| formula | system | method | interatomic W-F distance in the activated complex (bond made by the reaction) [angstrom] | W-F interatomic distance at the saddle point, shorter of two bonds the reaction breaks [angstrom] | r‡(W-F), longer of two cleaved bonds [angstrom] | minimum possible magnitude of the TS imaginary frequency [1/cm] |
|---|---|---|---|---|---|---|
| F-covered W(110) (8.0 F atoms per nm² on the terrace) | etch step *WO2 + *F → WO2F(g) (the W is an adatom, and takes F from the terrace), periodic surface cell, 1.13 nm² in area | r2SCAN+rVV10 | 2.94 | 2.88 | 3.28 | 159 |